DFT results

| formula | space group | functional | result |
|---|---|---|---|
| SrCaSbF2 | #107 | r2SCAN meta-GGA | Ca–F nearest-neighbor distance 2.33 Å; Sr–F nearest-neighbor distance 2.46 Å; Ca–Sb nearest-neighbor distance 3.44 Å |
| Mg3Au2Zn7 | #166 | r2SCAN meta-GGA | occupation n_5d per Au atom 9.8; band center ε_5d − E_F of occupied Au states -5.23 eV; occupation n_3d per Zn atom 10; band center ε_3d − E_F of occupied Zn states -7.97 eV |
| Y6RuGa2 | P-62m | r2SCAN meta-GGA | real part ε_1 of the complex permittivity for 633 nm light 0.46; imaginary part of the dielectric function at 633 nm 13 |
| C19H12ClF3O3 | P-1 | r2SCAN+rVV10 shifted to the HSE06 gap | optical absorption edge at 1 μm⁻¹ (direct transitions only) 2.92 eV; calculated absorption onset energy minus bandgap 0.06 eV; optical absorption edge at 10 μm⁻¹ (direct transitions only) 2.93 eV; direct-transition absorption coefficient α(589 nm) 0.00 per μm; ideal solar conversion efficiency of a 0.5 micron thick PV cell without phonon-assisted absorption 5.5 % |
| Y2SnSe4 | C2/m | r2SCAN+rVV10 shifted to the HSE06 gap | RI (long-wavelength limit) 2.87; optical permittivity ε_opt 8.23; RI at 589 nm 3.41; optical anisotropy Δn in the long-wavelength limit 0.169; refractive-index anisotropy at 589 nm 0.172; optical absorption edge at 1 μm⁻¹ (direct transitions only) 1.87 eV |
| La2CuMnO6 | C2/m | r2SCAN+U | average net Bader charge per La atom 2.16 e; average net Bader charge per Cu atom 1.26 e; average net Bader charge per Mn atom 1.97 e; average net Bader charge per O atom -1.26 e |
| Sc2Ni6Ga | #12 | r2SCAN meta-GGA | free-carrier plasma energy without interband screening 3.10 eV; unscreened plasma energy (minimum over polarisation directions) 2.70 eV; ħω of the lowest plasmon 13.12 eV; localized surface plasmon resonance quality factor −ε_1/ε_2 at 633 nm 0.24; total solar absorptance of an opaque surface 37 %; luminous transmittance of a 10 nm thick film 23 % |
| Zr3Ru4In | #166 | r2SCAN meta-GGA | (ρλ)_max (worst transport axis) 17.2 ×10⁻¹⁶ Ω m² |
| TlCeSn2Br8 | #10 | HSE06 hybrid DFT | calculated E_g 3.1 eV |
| Pt8Al2Si | C2/m | r2SCAN meta-GGA | elastic stiffness C11 234 GPa; elastic stiffness C12 191 GPa; elastic stiffness C13 160 GPa; elastic stiffness C22 309 GPa; elastic stiffness C23 181 GPa; elastic stiffness C33 317 GPa |
| BaMo(PO4)2 | #12 | r2SCAN+U | mean Mo spin magnetic moment including the spin polarization it induces 2 μ_B |
| LaMg2Ni | #63 | r2SCAN meta-GGA | real part ε_1 of the complex permittivity for 633 nm light -6.1; imaginary part of the dielectric function at 633 nm 26 |